DFT results

formula; system; theory; remark; result
Sr5Ti4O13 in the Ruddlesden-Popper structure; (001) film at -2% biaxial strain, space group Ccce; HSE06 on r2SCAN+rVV10 geometries; not checked against measurements; calculated bandgap energy 3.57 eV
V,N-codoped polar orthorhombic HfO2 (Pca2₁) with V on 3.12% of cation sites and N on 1.56% of anion sites; zero external stress, random alloy modelled by one Hf31VO63N SQS; DFT-r2SCAN; not checked against measurements; "lattice parameter a 5.255 Å; cell length b 5.021 Å; lattice parameter c 5.055 Å"
adlayer of TiCp on Al-terminated γ-TiAl(110); 1.37 nm² of surface per periodic cell; rev-vdW-DF2; the program warned about an electronic state; "work function at a coverage of 1.5 per nm² 4.07 eV; mean Bader partial charge summed over each adsorbate, at 1.5 adsorbates per square nanometer 0.44 e"
gas-phase reaction [GaCl2(NMe2)]2 → 2 GaCl2(NMe2); -; a collision-limit estimate on r2SCAN-D4//PBE0-D3(BJ); not checked against measurements; "upper limit of log10 k∞ (k∞ in s⁻¹) at 200 °C -5.0; upper limit of log10 k∞ (k∞ in s⁻¹) at 300 °C -0.6; upper limit of log10 k∞ (k∞ in s⁻¹) at 400 °C 2.5"